Relaxed structures from a DFT study of Co on Si's site at the 30° Shockley partial in Si (Fd-3m)

They can include metastable forms and reference structures, such as a clean host or a free molecule. Learned potentials proposed many of the starting structures, and made any amorphous part.

The defect in the dipole's cell (CoSi575, net moment 1 μB), relaxed in r2SCAN:
576
Lattice="20.5541 -18.8822 0.9265 19.5229 18.8822 -0.7957 0 0 15.3992" pbc="T T T"
Si 11.989 9.032 -0.319
Si 27.574 9.81 -0.257
Si 25.391 6.663 -0.158
Si 25.366 9.012 -0.178
Si 14.228 9.815 -0.209
Si 14.25 12.185 -0.197
Si 16.552 3.534 -0.079
Si 23.24 3.527 -0.05
Si 16.499 5.891 -0.15
Si 23.179 5.88 -0.114
Si 18.726 6.669 -0.119
Si 18.705 9.027 -0.141
Si 20.93 9.807 -0.134
Si 20.936 12.164 -0.112
Si 23.156 12.948 -0.135
Si 16.492 12.959 -0.128
Si 16.545 15.321 -0.062
Si 23.188 15.304 -0.074
Si 21.029 2.741 -0.033
Si 18.789 16.108 -0.032
Si 12.378 -0.412 0.142
Si 18.924 -0.396 0.091
Si 25.757 -0.374 0.11
Si 14.551 0.389 0.073
Si 21.132 0.387 0.08
Si 28.021 0.432 0.1
Si 19.053 -2.749 0.186
Si 12.422 -2.78 0.266
Si 25.792 -2.726 0.279
Si 28.088 -6.652 0.409
Si 10.288 -6.038 0.434
Si 10.283 -3.729 0.434
Si 30.316 -5.826 0.511
Si 30.324 -3.432 0.456
Si 8.05 -6.738 0.556
Si 5.873 -2.776 0.666
Si 32.582 -2.687 0.747
Si 5.943 -0.394 0.841
Si 3.777 0.409 0.929
Si 32.67 -0.292 0.992
Si 39.517 -0.406 1.059
Si 37.318 0.406 1.099
Si 4.059 2.763 1.154
Si 6.329 3.529 1.238
Si 6.374 5.894 1.316
Si 33.088 3.568 1.413
Si 33.121 5.917 1.469
Si 8.624 6.648 1.517
Si 28.716 6.687 1.618
Si 28.696 9.031 1.636
Si 10.872 9.843 1.578
Si 9.181 -0.626 1.713
Si 31 2.494 1.737
Si 10.949 2.693 1.679
Si 13.135 5.881 1.681
Si 15.353 9.035 1.73
Si 13.173 3.517 1.764
Si 26.575 3.527 1.817
Si 19.845 5.882 1.815
Si 26.515 5.88 1.753
Si 15.365 6.672 1.758
Si 22.063 6.663 1.809
Si 22.039 9.016 1.788
Si 17.586 9.813 1.779
Si 24.256 9.796 1.753
Si 24.253 12.145 1.772
Si 17.6 12.174 1.8
Si 19.831 12.955 1.82
Si 17.684 2.745 1.869
Si 24.369 2.742 1.874
Si 19.902 3.527 1.878
Si 19.878 15.313 1.886
Si 22.106 16.106 1.874
Si 15.601 -0.399 2.045
Si 22.292 -0.398 1.993
Si 11.242 0.366 2.037
Si 17.807 0.392 2.011
Si 24.503 0.39 1.967
Si 17.961 -16.108 2.079
Si 20.188 -15.314 2.065
Si 20.242 -12.954 2.144
Si 20.185 -3.533 2.119
Si 15.727 -2.754 2.131
Si 22.404 -2.751 2.128
Si 15.812 -12.173 2.195
Si 22.473 -12.168 2.162
Si 15.817 -9.819 2.225
Si 22.496 -9.805 2.195
Si 18.034 -9.029 2.189
Si 24.732 -9.019 2.245
Si 18.016 -6.674 2.179
Si 24.734 -6.647 2.229
Si 13.57 -5.908 2.241
Si 20.235 -5.888 2.172
Si 13.528 -3.554 2.192
Si 26.968 -3.455 2.238
Si 29.236 -0.173 2.152
Si 11.388 -9.071 2.346
Si 26.973 -5.841 2.309
Si 9.167 -2.886 2.325
Si 29.22 -2.597 2.34
Si 29.198 -9.851 2.403
Si 11.376 -6.732 2.369
Si 31.438 -6.656 2.464
Si 6.943 -5.963 2.498
Si 6.959 -3.623 2.541
Si 33.679 -5.883 2.632
Co 31.365 0.432 2.616
Si 33.712 -3.507 2.684
Si 7.248 0.364 2.69
Si 35.974 -2.758 2.783
Si 2.704 -0.407 2.846
Si 0.511 0.402 2.89
Si 36.119 -0.391 2.964
Si 33.923 0.492 2.998
Si 7.474 2.705 3.146
Si 34.202 2.817 3.304
Si 32.022 6.701 3.412
Si 9.746 3.432 3.535
Si 29.836 3.606 3.512
Si 9.751 5.825 3.477
Si 29.806 5.941 3.528
Si 11.989 9.033 3.531
Si 11.987 6.65 3.578
Si 14.224 9.827 3.638
Si 27.587 9.797 3.584
Si 14.238 12.203 3.649
Si 14.319 2.737 3.731
Si 16.495 5.886 3.7
Si 23.187 5.88 3.732
Si 18.722 6.667 3.73
Si 25.4 6.668 3.681
Si 18.705 9.025 3.706
Si 25.371 9.017 3.667
Si 20.93 9.807 3.714
Si 20.942 12.165 3.734
Si 23.166 12.949 3.711
Si 16.482 12.968 3.72
Si 21.034 2.742 3.812
Si 27.667 2.753 3.759
Si 16.546 3.527 3.772
Si 23.244 3.526 3.791
Si 16.526 15.332 3.786
Si 23.211 15.307 3.77
Si 18.77 16.112 3.817
Si 18.964 -0.394 3.927
Si 25.548 -0.396 3.937
Si 21.171 0.389 3.912
Si 27.733 0.388 3.884
Si 21.27 -16.114 3.983
Si 16.89 -15.297 4.029
Si 23.513 -15.32 4.012
Si 19.06 -2.748 4.033
Si 12.227 -0.43 4.047
Si 14.441 0.386 3.952
Si 23.573 -12.961 4.09
Si 16.919 -12.946 4.104
Si 19.137 -12.163 4.077
Si 19.148 -9.809 4.11
Si 21.372 -9.027 4.116
Si 21.355 -6.671 4.105
Si 16.903 -5.893 4.105
Si 23.581 -5.892 4.136
Si 16.851 -3.539 4.055
Si 23.536 -3.537 4.074
Si 12.415 -2.776 4.122
Si 25.757 -2.74 4.119
Si 25.816 -12.186 4.158
Si 12.506 -9.846 4.239
Si 25.843 -9.818 4.183
Si 14.71 -9.036 4.159
Si 14.693 -6.684 4.154
Si 28.082 -9.037 4.3
Si 28.091 -6.657 4.258
Si 10.245 -5.919 4.29
Si 10.225 -3.557 4.296
Si 30.339 -3.46 4.302
Si 8.048 -6.736 4.404
Si 30.327 -5.845 4.36
Si 5.915 -2.797 4.508
Si 32.604 -2.721 4.616
Si 6.124 -0.433 4.628
Si 3.915 0.391 4.73
Si 32.837 -0.366 4.9
Si 39.43 -0.398 4.907
Si 37.213 0.409 4.947
Si 30.733 0.626 4.853
Si 4.079 2.755 4.992
Si 6.343 3.519 5.071
Si 6.383 5.888 5.157
Si 33.106 3.618 5.252
Si 33.126 5.953 5.322
Si 30.902 2.867 5.441
Si 8.629 6.647 5.362
Si 10.873 9.841 5.431
Si 10.923 2.679 5.545
Si 13.127 5.87 5.534
Si 28.712 6.683 5.493
Si 28.696 9.028 5.496
Si 13.16 3.502 5.618
Si 26.504 5.896 5.608
Si 15.36 6.666 5.606
Si 15.351 9.032 5.574
Si 22.039 9.015 5.636
Si 17.586 9.811 5.624
Si 24.255 9.793 5.602
Si 24.25 12.142 5.625
Si 17.603 12.173 5.64
Si 17.689 2.746 5.715
Si 24.35 2.745 5.73
Si 19.906 3.527 5.724
Si 26.547 3.547 5.666
Si 19.848 5.882 5.662
Si 22.066 6.662 5.654
Si 19.835 12.955 5.663
Si 19.884 15.314 5.722
Si 22.114 16.107 5.71
Si 28.885 -0.391 5.828
Si 17.833 0.393 5.832
Si 17.941 -16.115 5.939
Si 20.173 -15.32 5.921
Si 15.635 -0.4 5.851
Si 22.257 -0.399 5.871
Si 24.455 0.393 5.856
Si 20.229 -12.961 5.995
Si 15.817 -12.155 6.043
Si 22.46 -12.175 6.015
Si 22.483 -9.816 6.046
Si 18.037 -9.024 6.041
Si 18.015 -6.671 6.033
Si 20.233 -5.889 6.024
Si 13.535 -3.558 6.04
Si 20.181 -3.534 5.971
Si 15.732 -2.754 5.972
Si 22.399 -2.752 5.98
Si 11.092 0.347 5.988
Si 15.82 -9.807 6.076
Si 24.716 -9.037 6.096
Si 24.709 -6.676 6.077
Si 13.575 -5.911 6.083
Si 26.908 -3.525 6.08
Si 11.388 -9.075 6.169
Si 11.379 -6.737 6.169
Si 26.941 -5.889 6.155
Si 29.14 -2.717 6.16
Si 29.199 -9.852 6.252
Si 31.441 -6.658 6.321
Si 9.143 -2.877 6.302
Si 6.938 -5.967 6.351
Si 6.943 -3.629 6.419
Si 33.68 -5.882 6.496
Si 33.72 -3.507 6.569
Si 2.749 -0.404 6.63
Si 7.089 0.391 6.641
Si 35.98 -2.755 6.65
Si 0.546 0.402 6.68
Si 36.093 -0.386 6.87
Si 9.14 -0.624 6.956
Si 33.872 0.453 6.955
Si 7.446 2.722 7.015
Si 34.144 2.797 7.158
Si 9.744 5.83 7.33
Si 32.023 6.721 7.273
Si 9.731 3.441 7.391
Si 29.833 3.568 7.427
Si 29.821 5.918 7.408
Si 11.983 6.649 7.429
Si 11.991 9.029 7.381
Si 27.575 9.806 7.431
Si 16.501 5.891 7.548
Si 25.388 6.669 7.537
Si 25.365 9.017 7.52
Si 14.229 9.816 7.485
Si 14.252 12.187 7.496
Si 14.334 2.737 7.578
Si 27.649 2.77 7.595
Si 16.555 3.534 7.62
Si 23.233 3.529 7.647
Si 23.178 5.882 7.584
Si 18.728 6.669 7.579
Si 18.706 9.027 7.555
Si 20.931 9.806 7.564
Si 20.936 12.164 7.583
Si 23.158 12.947 7.562
Si 16.495 12.958 7.566
Si 16.552 15.319 7.63
Si 23.189 15.304 7.621
Si 27.793 0.423 7.732
Si 21.024 2.742 7.666
Si 18.794 16.109 7.662
Si 21.281 -16.116 7.824
Si 12.382 -0.412 7.843
Si 18.922 -0.395 7.791
Si 25.6 -0.398 7.781
Si 14.556 0.389 7.774
Si 21.129 0.388 7.778
Si 16.851 -15.312 7.882
Si 23.524 -15.326 7.85
Si 23.577 -12.966 7.933
Si 19.126 -12.172 7.929
Si 16.844 -3.535 7.907
Si 23.53 -3.537 7.926
Si 19.053 -2.749 7.885
Si 16.903 -12.956 7.955
Si 25.82 -12.195 8.002
Si 19.143 -9.815 7.961
Si 25.842 -9.826 8.031
Si 14.706 -9.031 8.012
Si 21.367 -9.032 7.968
Si 14.683 -6.681 8.007
Si 21.353 -6.674 7.956
Si 16.895 -5.889 7.957
Si 23.579 -5.895 7.987
Si 12.423 -2.78 7.966
Si 25.755 -2.749 7.97
Si 12.492 -9.816 8.095
Si 28.083 -6.664 8.109
Si 10.289 -6.039 8.133
Si 10.284 -3.73 8.133
Si 28.08 -9.044 8.151
Si 8.052 -6.741 8.25
Si 30.318 -5.841 8.21
Si 30.319 -3.452 8.158
Si 5.875 -2.78 8.364
Si 32.589 -2.71 8.499
Si 5.942 -0.397 8.532
Si 3.775 0.408 8.615
Si 39.525 -0.404 8.728
Si 37.329 0.406 8.764
Si 32.788 -0.364 8.915
Si 4.06 2.761 8.85
Si 6.329 3.528 8.936
Si 6.374 5.893 9.015
Si 33.106 3.616 9.131
Si 33.13 5.953 9.177
Si 8.624 6.646 9.217
Si 28.698 6.722 9.332
Si 28.688 9.056 9.342
Si 10.873 9.839 9.279
Si 9.178 -0.627 9.413
Si 10.949 2.693 9.379
Si 30.902 2.877 9.379
Si 13.136 5.88 9.381
Si 15.355 9.034 9.426
Si 13.174 3.516 9.464
Si 26.548 3.546 9.525
Si 19.847 5.883 9.516
Si 26.505 5.898 9.457
Si 15.367 6.671 9.456
Si 22.067 6.662 9.511
Si 22.04 9.016 9.488
Si 17.588 9.811 9.476
Si 24.257 9.797 9.455
Si 24.253 12.146 9.472
Si 17.604 12.171 9.495
Si 19.834 12.954 9.517
Si 17.687 2.746 9.57
Si 24.351 2.746 9.578
Si 19.906 3.527 9.582
Si 19.884 15.311 9.581
Si 22.11 16.105 9.57
Si 15.607 -0.398 9.749
Si 22.269 -0.399 9.707
Si 28.817 -0.378 9.707
Si 11.241 0.366 9.737
Si 17.816 0.394 9.717
Si 24.469 0.392 9.689
Si 17.956 -16.113 9.777
Si 20.183 -15.318 9.761
Si 20.236 -12.96 9.841
Si 20.181 -3.533 9.821
Si 15.73 -2.752 9.832
Si 22.398 -2.752 9.832
Si 15.819 -12.154 9.898
Si 22.467 -12.178 9.861
Si 15.821 -9.805 9.926
Si 22.485 -9.818 9.895
Si 18.037 -9.023 9.89
Si 24.717 -9.04 9.945
Si 18.016 -6.671 9.88
Si 24.707 -6.678 9.927
Si 13.572 -5.904 9.942
Si 20.233 -5.888 9.873
Si 13.53 -3.551 9.893
Si 26.9 -3.528 9.934
Si 26.938 -5.891 10.008
Si 9.167 -2.887 10.024
Si 29.123 -2.707 10.018
Si 30.884 0.613 9.964
Si 29.198 -9.853 10.103
Si 11.388 -9.064 10.05
Si 11.376 -6.727 10.071
Si 31.447 -6.661 10.164
Si 6.946 -5.971 10.198
Si 6.96 -3.628 10.24
Si 33.696 -5.904 10.34
Si 33.742 -3.54 10.4
Si 7.242 0.363 10.387
Si 36.009 -2.772 10.488
Si 2.709 -0.407 10.534
Si 0.519 0.402 10.573
Si 36.285 -0.416 10.688
Si 34.125 0.394 10.748
Si 7.473 2.704 10.845
Si 34.201 2.768 10.994
Si 32.029 6.717 11.126
Si 9.745 3.431 11.235
Si 9.75 5.824 11.177
Si 11.99 9.032 11.233
Si 29.802 3.71 11.282
Si 29.793 6.017 11.262
Si 11.986 6.65 11.279
Si 14.229 9.815 11.34
Si 27.589 9.795 11.303
Si 14.32 2.737 11.431
Si 27.662 2.77 11.448
Si 16.495 5.887 11.4
Si 23.189 5.881 11.438
Si 18.723 6.668 11.431
Si 25.4 6.672 11.393
Si 18.705 9.026 11.407
Si 25.371 9.021 11.373
Si 20.931 9.808 11.414
Si 14.25 12.184 11.354
Si 20.942 12.166 11.434
Si 23.166 12.949 11.412
Si 16.493 12.954 11.422
Si 21.038 2.743 11.52
Si 16.546 3.528 11.472
Si 23.248 3.526 11.505
Si 16.548 15.313 11.488
Si 23.21 15.308 11.47
Si 18.787 16.107 11.518
Si 18.971 -0.391 11.64
Si 21.181 0.391 11.637
Si 27.716 0.406 11.617
Si 21.273 -16.114 11.678
Si 16.882 -15.309 11.727
Si 23.515 -15.321 11.708
Si 19.064 -2.746 11.737
Si 12.226 -0.429 11.747
Si 25.542 -0.394 11.656
Si 14.441 0.386 11.652
Si 16.918 -12.953 11.802
Si 23.574 -12.961 11.789
Si 19.137 -12.168 11.777
Si 19.146 -9.811 11.811
Si 21.37 -9.03 11.817
Si 21.352 -6.673 11.806
Si 16.906 -5.889 11.807
Si 23.578 -5.894 11.838
Si 16.854 -3.536 11.757
Si 23.531 -3.538 11.779
Si 12.415 -2.776 11.823
Si 25.751 -2.743 11.825
Si 25.816 -12.187 11.857
Si 12.511 -9.834 11.945
Si 25.843 -9.819 11.883
Si 14.714 -9.027 11.862
Si 14.695 -6.678 11.856
Si 28.083 -9.038 12.001
Si 28.092 -6.658 11.957
Si 10.244 -5.917 11.992
Si 10.223 -3.556 11.997
Si 30.343 -3.449 11.996
Si 8.048 -6.737 12.113
Si 30.329 -5.837 12.052
Si 5.915 -2.798 12.207
Si 32.634 -2.735 12.318
Si 6.118 -0.434 12.328
Si 3.907 0.391 12.432
Si 30.955 0.604 12.42
Si 33.016 -0.406 12.646
Si 39.5 -0.407 12.619
Si 37.317 0.403 12.663
Si 4.078 2.755 12.692
Si 6.342 3.519 12.77
Si 33.138 3.607 12.948
Si 6.383 5.889 12.857
Si 33.145 5.945 13.021
Si 30.944 2.846 13.11
Si 8.629 6.648 13.063
Si 10.872 9.848 13.13
Si 10.921 2.68 13.244
Si 13.126 5.87 13.234
Si 28.723 6.676 13.248
Si 28.7 9.025 13.224
Si 13.158 3.501 13.318
Si 26.513 5.891 13.316
Si 15.36 6.664 13.308
Si 15.353 9.028 13.278
Si 22.038 9.016 13.337
Si 17.587 9.809 13.328
Si 24.254 9.794 13.306
Si 24.248 12.143 13.327
Si 17.605 12.169 13.348
Si 17.688 2.747 13.416
Si 24.371 2.743 13.441
Si 19.906 3.529 13.428
Si 26.57 3.543 13.382
Si 19.847 5.883 13.364
Si 22.065 6.663 13.357
Si 19.836 12.953 13.367
Si 19.887 15.312 13.429
Si 22.116 16.107 13.414
Si 29.028 -0.339 13.469
Si 17.83 0.394 13.536
Si 17.96 -16.112 13.632
Si 20.185 -15.314 13.619
Si 15.633 -0.4 13.552
Si 22.297 -0.394 13.594
Si 24.512 0.393 13.602
Si 20.237 -12.956 13.695
Si 15.828 -12.152 13.742
Si 22.466 -12.17 13.714
Si 22.489 -9.81 13.746
Si 18.042 -9.021 13.742
Si 18.02 -6.668 13.735
Si 20.238 -5.884 13.727
Si 13.534 -3.557 13.741
Si 20.188 -3.529 13.675
Si 15.732 -2.754 13.673
Si 22.408 -2.747 13.689
Si 11.088 0.347 13.687
Si 15.826 -9.804 13.776
Si 24.722 -9.029 13.796
Si 24.719 -6.665 13.777
Si 13.576 -5.91 13.785
Si 26.928 -3.504 13.78
Si 29.162 -2.681 13.85
Si 11.389 -9.073 13.876
Si 11.379 -6.735 13.872
Si 26.953 -5.872 13.853
Si 29.2 -9.849 13.953
Si 31.441 -6.648 14.02
Si 9.141 -2.876 14.003
Si 6.936 -5.965 14.056
Si 6.941 -3.626 14.121
Si 33.689 -5.898 14.197
Si 33.734 -3.531 14.257
Si 35.996 -2.767 14.342
Si 2.757 -0.404 14.347
Si 7.084 0.391 14.342
Si 0.56 0.401 14.408
Si 36.199 -0.407 14.569
Si 34.014 0.424 14.63
Si 9.137 -0.622 14.656
Si 7.444 2.722 14.715
Si 34.182 2.784 14.852
Si 9.743 5.83 15.03
Si 32.033 6.708 14.969
Si 9.73 3.441 15.09
Si 29.867 5.824 15.13
Si 11.982 6.651 15.128
Si 29.943 3.428 15.195
Si 14.332 2.737 15.277
Si 27.71 2.755 15.293
Si 21.285 -16.114 15.525
Si 16.873 -15.309 15.577
Si 23.526 -15.323 15.552
Si 23.58 -12.962 15.634
Si 19.136 -12.166 15.629
Si 16.844 -3.536 15.607
Si 23.559 -3.52 15.629
Si 16.915 -12.954 15.653
Si 25.822 -12.191 15.703
Si 19.151 -9.809 15.661
Si 25.846 -9.82 15.731
Si 14.707 -9.036 15.712
Si 21.376 -9.023 15.668
Si 14.684 -6.685 15.707
Si 21.366 -6.664 15.657
Si 16.894 -5.89 15.657
Si 23.595 -5.879 15.688
Si 12.495 -9.826 15.793
Si 28.082 -9.035 15.851
